{"compound": "β-gallium sesquioxide", "system": "Sr dopant on a Ga site, charge +2, spin 3/2, on the Ga site with 6 O at a mean 2.00 Å, about Cs symmetry, nucleus: Ga with 4 O at 1.83 to 1.92 Å, 4.67 Å from the atom with the most spin, mean of 2 alike", "method": "DD-PBE0 on HSE06 geometries", "remark": "a lower, rearranged state exists; a state with opposed spins is lower; the ground state is unsure", "Voronoi atomic spin population ρ [electrons]": -0.004}
{"compound": "(Ca, Hf)-codoped w-AlN with Ca on 16.7% and Hf on 16.7% of cation sites", "system": "(0001) epitaxial film, biaxial strain of -1%, alloy modelled by one Al32Ca8Hf8N48 SQS, spatially uniform P reversal passing through hexagonal BN-like layers", "method": "PBEsol", "remark": "the same calculation in r2SCAN+rVV10 missed its lab check; real films switch at far lower fields", "Ec (intrinsic, max. path slope, forward) [MV/cm]": 30.0, "intrinsic Ec from the steepest slope of the path (backward) [MV/cm]": 29.9}
{"compound": "gallium on the aluminum site near the Al2O3/GaN(0001) interface", "system": "1.7 Å into amorphous Al2O3 from interface 1 (Ga face, (0001), of GaN), site bonded to 5 O", "method": "HSE06", "remark": "one site in one model", "net spin moment, q = 0 [Bohr magnetons]": 0.00, "shortest bond length of the Ga atom, to O, charge state 0 [Å]": 1.827, "IAO partial charge on Ga (charge state 0) [e]": 1.17}
{"compound": "NbN (niobium(III) nitride)", "space_group": "P-6m2, No. 187", "system": "Pt diffusion by exchange with a vacancy, occupying the N lattice site, associated with a missing N atom", "method": "RPBE on r²SCAN geometries", "remark": "the same calculation in r2SCAN missed its lab check", "Q at fixed vacancy concentration [eV]": 2.54}
{"compound": "I-doped InGaZnO4 (R3m, 1.56% of O sites, 7.7×10²⁰ cm⁻³)", "system": "Ga and Zn in different layers, q = 0 dopant with periodic images, nearest neighbors 1 Ga and 3 Zn, r2SCAN lattice of the undoped host, no SOC", "method": "LAK on r²SCAN geometries", "remark": "not checked against measurements", "mean energy of the I p level in the valence band relative to the VBM [eV]": -0.09, "bottom of the I p level in the valence band (above the valence band edge) [eV]": -0.14, "top of the I p level in the valence band above the valence band edge [eV]": -0.06, "occupation of the I p level in the valence band [%]": 100, "share on I of the I p level in the valence band [%]": 27}
{"compound": "lone Ag atom on a substrate-free pristine InSe single layer", "method": "HSE06+rVV10 on r²SCAN+rVV10 geometries", "remark": "not checked against measurements", "through-plane migration barrier across the sheet from the deepest site [eV]": 0.89}
{"compound": "hydroxylated hexagonal La2O3(0001) with a surface OH concentration of 10.0 × 10¹⁴ cm⁻²", "system": "C atom (in CH3AlCl; bonded to 3 H and Al) of the adsorbed product of the step O-H* + AlMe2Cl → O-AlMeCl* + CH4, coverage 0.83 × 10¹⁴ cm⁻²", "method": "r²SCAN on r²SCAN+rVV10 geometries", "remark": "one of several forms of this termination; the surface is metastable, as it has a lower form; the product may have lower forms; a little less sure, as it converged slowly", "Bader atomic charge q(C) in the core-hole final state, hole charge counted [e]": -1.35, "number of electrons gained by the adsorbate on core-hole formation from Bader analysis, which overestimates the charge transfer": 0.12}
{"compound": "BP (F-43m) with 3.12% of the B atoms replaced by Sn (1.3×10²¹ cm⁻³)", "system": "neutral dopants in a periodic supercell, undoped r2SCAN lattice parameters, without SOC", "method": "LAK on r²SCAN geometries", "remark": "not checked against measurements", "free-electron density normalized to the dopant density (n/N_dop)": 1}
{"compound": "AlN (aluminium nitride)", "system": "Ca dopant on an Al site neighboring a Li dopant on an Al site, charge 0, spin 1/2, about C1 symmetry, nucleus: Ca with 5 N at 2.21 to 2.89 Å, part of the defect, 2.48 Å from the atom with the most spin", "method": "HSE06", "quadrupole coupling constant e²qQ/h of ⁴³Ca [MHz]": -1.57, "EFG asymmetry parameter η": 0.88, "Voronoi atomic spin population ρ [electrons]": 0.013, "s contribution to the site's PAW-sphere spin magnetisation [electrons]": 0.002, "p-orbital spin population in the atom's PAW sphere [electrons]": 0.002, "d-orbital spin population in the atom's PAW sphere [electrons]": 0.005}
{"compound": "reaction MoO2Cl2(g) + 5 N2H4(g) → MoN(s) + 7 H2(g) + 9/2 N2(g) + 2 HCl(g) + 2 H2O(g)", "method": "r²SCAN+rVV10//rev-vdW-DF2", "remark": "this method missed its lab check, putting depositions too far uphill", "reaction energy (electronic) [eV]": -1.16, "reaction free energy ΔG(T = 200 °C, pi = 1 bar for each gas) [eV]": -8.85, "reaction free energy ΔG(T = 300 °C, pi = 1 bar for each gas) [eV]": -10.03, "reaction free energy ΔG(T = 400 °C, pi = 1 bar for each gas) [eV]": -11.24}
{"compound": "amorphous InGaZnO_x (In/Ga/Zn molar ratio 3/2/1)", "system": "O atom (bonded to 1 In, 1 Ga and 1 Zn; 1.46 Å from the defect) at interstitial H (charge +1; as a hydroxyl; nearest metals Ga at 2.3 Å, Zn at 2.5 Å, Ga at 2.7 Å, In at 2.7 Å and Ga at 3.0 Å)", "method": "r2SCAN", "remark": "not checked against measurements; a learned potential made the glass; without the cell's charged background, about 0.2 eV higher per unit of positive charge; with the core hole its sign may differ", "O 1s binding energy shift without final-state effects, relative to the O average in the defect-free film [eV]": 0.28, "ΔEB(O 1s, initial state) with respect to the same site in the defect-free cell [eV]": 0.51}
{"compound": "free-standing Hf0.5Zr0.5O2 slab (parent phase: antipolar orthorhombic Pbca, orientation: (201), cation layers: 8)", "system": "indexing cell: 10.0 × 5.2 × 5.1 Å, cation order: alternating Hf/Zr planes, H2O coverage: 3 per 75 Å² cell on each face", "method": "r²SCAN+rVV10", "remark": "not checked against measurements; sensitive to the arrangement of H", "Δd_1,2/d_bulk (cation layers counted from the higher-vacuum-level face) [%]": -6.1, "Δd_2,3/d_bulk (cation layers counted from the higher-vacuum-level face) [%]": 3.4, "Δd_3,4/d_bulk (cation layers counted from the higher-vacuum-level face) [%]": -1.1, "Δd_4,5/d_bulk (cation layers counted from the higher-vacuum-level face) [%]": 0.8, "Δd_5,6/d_bulk (cation layers counted from the higher-vacuum-level face) [%]": -1.0, "Δd_6,7/d_bulk (cation layers counted from the higher-vacuum-level face) [%]": 3.3}
{"compound": "H/Si0.5Ge0.5(001)-(2×1) (covered except at the reacting site)", "system": "band of the Si-Ge stretch of GeH3 bonded to Si (mixed with the motion of the slab's own bonds; 2 modes per cell) at the reacting site after the step Ge2H6(g) → GeH3* + GeH3* (at the two atoms of one dimer (bare Si and bare Si)), 2.5 nm² surface cell", "method": "PBEsol", "remark": "the product may have lower forms", "intensity-weighted band centre (harmonic) [cm⁻¹]": 402}
{"compound": "amorphous InGaZnO_x (In/Ga/Zn molar ratio 1/3/2)", "system": "H atom (of a hydroxyl; nearest O at 0.971 and 2.04 Å; its O has Ga at 1.91 Å (which has 5 O), Zn at 2.07 Å (5 O)) at interstitial H (charge +1; as a hydroxyl; nearest metals Ga at 2.3 Å, Ga at 2.4 Å, Zn at 2.5 Å, Zn at 2.9 Å and Ga at 3.1 Å)", "method": "r2SCAN", "remark": "such values missed their lab check, which had only other elements; a learned potential made the glass; includes a lasting rearrangement of the glass", "²H quadrupole coupling constant C_Q [MHz]": 0.276, "EFG asymmetry parameter η": 0.08}
{"compound": "α-cristobalite SiO2(101) with 4.9 single silanols per nm²", "system": "Cl atom (in ClCrO2; bonded to Cr) of the adsorbed product of the step O-H* + CrO2Cl2 → O-CrO2Cl* + HCl, coverage 0.61 per nm²", "method": "PBEsol ΔSCF on r²SCAN+rVV10 geometries", "remark": "its lab check passed, but had no case like this; the product may have lower forms; less sure, as electrons probably drifted into a level that the hole pulls down", "Cl 2p3/2 binding energy (referenced to the vacuum level of the adsorbate-free surface, calibrated to one measured line) [eV]": 205.82}
{"compound": "a C dangling bond (backed by three C, a C on a Si site of the top layer) with added S near the interface of SiO2 on the polar faces of 4H-SiC (model 4)", "system": "1.1 Å into the 4H-SiC from interface 1, the Si face, (0001), of 4H-SiC against SiO2", "method": "r2SCAN", "remark": "one site in one model; shallow levels aren't counted; a lower structure may be missing; its depth differs with its charge", "most stable defect charge state at the valence-band edge of 4H-SiC [e]": 0.00, "lowest-formation-energy charge state at the 4H-SiC conduction band minimum [e]": -1}
{"compound": "solid Ta(C5H7N2)5 (C5H7N2 has SMILES Cc1cc(C)[n-]n1)", "system": "crystalline molecular solid, P21/c symmetry, primitive-cell Z = 4", "method": "r²SCAN-D4//rev-vdW-DF2", "remark": "the same calculation in rev-vdW-DF2 missed its lab check on differences between like compounds", "sublimation energy excluding zero-point and thermal contributions [kJ/mol]": 148.4, "approximate solid-to-gas enthalpy change at 298 K (static energy change − 2RT) [kJ/mol]": 143.5, "D4 London dispersion contribution to the sublimation energy (no vibrations) [kJ/mol]": 101.0}
{"compound": "sapphire (aluminum(III) oxide)", "system": "Hf dopant on an Al site neighboring an Y dopant on an Al site, q = 0, S = 1/2, approximately C3 symmetry", "method": "r²SCAN on HSE06 geometries", "total spin population on the Al atoms [electrons]": 0.02, "total spin population on the Hf atoms [electrons]": 0.51, "total spin population on the O atoms [electrons]": 0.30, "total spin population on the Y atoms [electrons]": 0.17}
{"compound": "GaN (gallium mononitride)", "system": "Os dopant on a Ga site, lowest-energy configuration for each charge state", "method": "HSEsol", "remark": "not checked against measurements", "lowest principal value of the force dipole tensor at defect charge q = +1, Fermi level at the top of the valence band (positive when it dilates the crystal) [eV]": 0.8, "intermediate principal value of the force dipole tensor (elastic dipole, positive for dilation of the crystal) in the +1 charge state, EF at the valence band top [eV]": 6.6, "largest principal value of the elastic dipole tensor in charge state +1 with the Fermi level at the VBM (positive for lattice expansion) [eV]": 6.6}
{"compound": "subsurface interstitial Cl under the Si-terminated PtSi(011) surface", "system": "axes b < a < c, 1.3 Cl atoms/nm², most stable site 2.37 to 4.73 Å deep", "method": "rev-vdW-DF2", "remark": "metastable, as a structure with a displaced host atom lies lower", "height of the chlorine atom over the uppermost atoms of the pristine surface [Å]": -4.83, "distance between Cl and the closest Si atom [Å]": 2.12, "distance between Cl and the closest Pt atom [Å]": 2.40, "Bader charge on Cl [e]": -0.62}
{"compound": "Si2N2O (disilicon dinitride oxide)", "space_group": "Cmc21, No. 36", "system": "migration of the S interstitial, path: the lowest for long-range travel along one line, charge -2", "method": "r2SCAN", "remark": "not checked against measurements", "activation energy for migration under hydrostatic strain, volume change -1.5% [eV]": 0.989, "activation energy for migration under hydrostatic strain, volume change +1.5% [eV]": 0.972, "migration energy at +2% biaxial strain in the (001) plane [eV]": 0.901, "diffusion barrier under uniaxial [100] loading, strain +1% [eV]": 0.974}
{"compound": "4H-SiC", "space_group": "P63mc", "system": "Tc on Si's site, 4H polytype, charge +1, spin 1, on the quasi-cubic site of Si, about C3v symmetry, nucleus: C with 4 Si at 1.89 to 1.92 Å, 3.08 Å from the atom with the most spin", "method": "HSE06", "smallest-magnitude principal value of the ¹³C hyperfine tensor [MHz]": 0.24, "principal ¹³C hyperfine coupling constant of intermediate magnitude [MHz]": -1.62, "largest-magnitude principal component of the carbon-13 HFC tensor [MHz]": -1.62, "core-polarization contribution to the ¹³C isotropic hyperfine coupling constant [MHz]": 0.30}
{"compound": "gaseous CoS", "system": "name: cobalt monosulfide", "method": "binary-encounter-Bethe (BEB) theory on G0W0 levels//ωB97X-D3(BJ)", "remark": "not checked against measurements", "Maxwellian-averaged ionization rate coefficient at an electron temperature of 2 eV [m³/s]": 5.5e-16, "Maxwellian-averaged ionization rate coefficient at an electron temperature of 3 eV [m³/s]": 3.4e-15, "Maxwellian-averaged ionization rate coefficient at an electron temperature of 5 eV [m³/s]": 1.7e-14, "Maxwellian-averaged ionization rate coefficient at an electron temperature of 10 eV [m³/s]": 7e-14}
{"compound": "monoclinic hafnium(IV) oxide", "system": "Lu dopant on a Hf site neighboring Cu in an interstitial position, charge +1, spin 1/2, about C1 symmetry, nucleus: Cu with 4 O at 1.90 to 1.92 Å and 2 Hf at 2.55 Å, part of the defect and with the most spin", "method": "HSE06", "remark": "transition-metal guests' couplings missed their lab check; much of the isotropic part may be the PAW potential's error; the orbital term is left out, and may be large", "⁶³Cu isotropic hyperfine constant [MHz]": -377}
{"compound": "initially bare Si(100), with buckled dimers (p(2×2)), after adding 13.5 F per nm²", "system": "one impact of a neutral 50 eV Ar atom, incident along the normal, on a line that passes 1.99 Å from F 0.9 Å above the top and 1.23 Å from F 0.2 Å below the top, slab at 0 K, depths below the host's highest atom, negative above it", "method": "r²SCAN molecular dynamics", "remark": "one trajectory, not a mean", "total kinetic energy of the slab atoms after 22.5 fs [eV]": 5.49, "total kinetic energy of the slab atoms after 27.5 fs [eV]": 10.83, "total kinetic energy of the slab atoms after 83.5 fs [eV]": 18.16, "total kinetic energy of the slab atoms after 226.3 fs [eV]": 13.45, "total kinetic energy of the slab atoms after 445.3 fs [eV]": 9.69, "total kinetic energy of the slab atoms after 697.3 fs [eV]": 7.08}
{"compound": "bare Ti(0001) surface", "system": "ordered monolayer of the carboxylic acid C9H18O2 (R-COOH → RCOO* + ½ H2, R = octyl), Γ = 5.39 molecules nm⁻², 2/cell", "method": "r²SCAN+rVV10 on rev-vdW-DF2 geometries", "remark": "not checked against measurements; r2SCAN+rVV10's magnetism here may be an artefact; a carboxylate has bent over, and binds through its carbon too; without spin, though the layer may be magnetic", "energy change per molecule on reaction of the gas with the uncoated surface (negative if energy is released) [eV]": -5.59}
{"compound": "added sulfur atom in amorphous Ta4N5", "system": "mean over supercells, 50 % occupancy of the lowest-energy site vs. ideal triplet S2 gas", "method": "PBEsol on rescaled r²SCAN geometries", "remark": "not checked against measurements; a most stable site has a host atom moved to another place, and a lower one may have been missed; a site's energy may be too low, if the glass itself settled; a learned potential made the glass", "log₁₀ P (gas pressure P in bar) at 25 °C": -65.6, "log₁₀ P (gas pressure P in bar) at 100 °C": -50.4, "log₁₀ P (gas pressure P in bar) at 400 °C": -23.5}
{"compound": "formation of YCl2 and CH3Cl from YCl3 and CH3 via gas-phase abstraction", "method": "transition-state theory with Eckart tunneling on r²SCAN-D4//ωB97X-D3(BJ)", "remark": "not checked against measurements", "log10(k∞/cm³ molecule⁻¹ s⁻¹) at 100 °C": -33.9, "log10(k∞/cm³ molecule⁻¹ s⁻¹) at 200 °C": -28.6, "log10(k∞/cm³ molecule⁻¹ s⁻¹) at 300 °C": -25.1, "log10(k∞/cm³ molecule⁻¹ s⁻¹) at 400 °C": -22.7}
{"compound": "gas-phase ion-pair formation e⁻ + NiMe2(cod) → NiMe2⁻ + cod⁺ + e⁻", "system": "cod: 1,5-cyclooctadiene", "method": "r²SCAN-D4//ωB97X-D3(BJ)", "remark": "not checked against measurements", "Eth (thermochemical, 0 K) [eV]": 8.96}
{"compound": "the reaction N2O* → NO* + N* on Ir(111) precovered with 2.5 Me-amd per nm²", "system": "1.61 nm² cell, Me-amd: N,N'-dimethylacetamidinate", "method": "rev-vdW-DF2", "remark": "this method missed its lab check on clean surfaces' barriers; the barrier may be too high, as the path starts above the reactants' lowest state; the clean surface's cell may differ in width", "coverage-induced shift of the transition-state energy from its clean-surface value, both relative to the gas phase [eV]": -0.13}
{"compound": "β-Si3N4(0001) with 6.0 NH2 and 6.0 NH per nm²", "system": "etch step (*N)2Si(OH)2 + H2O(g) + H2O(g) → (*N)Si(OH)3 + *NH + H2O(g) (H2O breaking the Si-N back bond, with a second H2O as the proton's relay; once the site has reacted with 1 H2O; the site also has a dative bond to *NH2), 1.50 nm² cell", "method": "r²SCAN+rVV10", "remark": "other bonds change too", "zero-point correction to the activation barrier (from an intermediate) [eV]": 0.03, "ΔZPE (separated reactants → TS) [eV]": 0.19}
{"compound": "clean Pd(111) surface", "system": "Cl atom (in Cl3Si; bonded to Si, and to Pd of the surface) of reacted SiCl4 (split into Cl3Si (on Pd) and Cl (on Pd)), coverage 0.95 × 10¹⁴ cm⁻²", "method": "r²SCAN on r²SCAN+rVV10 geometries", "remark": "other products may be lower", "Bader effective charge of chlorine in the ground state [e]": -0.63, "Bader atomic charge q(Cl) in the core-hole final state, hole charge counted [e]": -0.05, "number of electrons gained by the adsorbate on core-hole formation from Bader analysis, which overestimates the charge transfer": 0.62}